Computed values

Within PBE0-D3(BJ)//ωB97X-D3(BJ), the gas-phase dissociation NiCl2(tmeda) → NiCl2 + tmeda (tmeda: tetramethylethylenediamine) (remark: not checked against measurements) is found to have a dissociation energy at 0 K of 2.33 eV. Within HSE06 hybrid DFT, V_P close to the coherent In$_{0.5}$Ga$_{0.5}$P/GaAs(001) heterointerface, In$_{0.5}$Ga$_{0.5}$P strained to GaAs (6.3 Å into the In0.5Ga0.5P from interface 1, at a site bonded to 2 Ga + 2 In, Fermi level at the VBM of GaAs, against black P) (remark: one site in one model; includes a wider rearrangement of the stack; not checked against measurements) is found to have a formation energy, charge state -3 of 6.45 eV. the aqueous-phase oxidation of GeH(OH)$_{2}$-SiH$_{3}$ (a model cluster for SiGe) with H$_{2}$SO$_{5}$ at the Ge-Si bond (3 further explicit waters, etchant at 1 mol/L, its parts already together, multistep oxidation) was studied in ωB97M-V/SMD//B3LYP-D4 (remark: this method missed its lab check), where its product-complex free energy at 25 °C, referenced to the free reactants equals -452.3 kJ mol⁻¹. a 6-atom Ta cluster on bare RuAl(110) (unreacted with the surface) was studied in DFT (PBEsol) (remark: the same calculation in r2SCAN+rVV10 missed its lab check), where its relative energy of the upright or heaped isomer with respect to the flat-lying isomer equals 0.52 eV.